First-principles data

formula & space group & system & functional & result \\
\hline
VO2 & #62 & at 300 kelvin & r2SCAN+U & lattice thermal conductivity within one 100 nm grain (a) 6.3 W/(m K); lattice thermal conductivity within one 100 nm grain (b) 7.5 W/(m K); lattice thermal conductivity within one 100 nm grain (c) 5.8 W/(m K) \\
BaSc2(SeO3)4 & #2 & - & DFT-r2SCAN & strongest infrared line 701 cm-1; strongest infrared line's intensity 2269 km/mol; total infrared intensity 14863 km/mol; highest polar longitudinal frequency 881 cm-1 \\